DFT results

Formula & Case & Theory & Length of the H–Be bond at the defect center in a supercell of 64 lattice sites with single-k-point sampling [Å] \\
\hline
zinc-blende BAs & beryllium–hydrogen defect pair (Be$_{\mathrm{B}}$–H$_{\mathrm{i}}$), charge 0, Cs symmetry & PBEsol at r2SCAN's lattice & 1.393 \\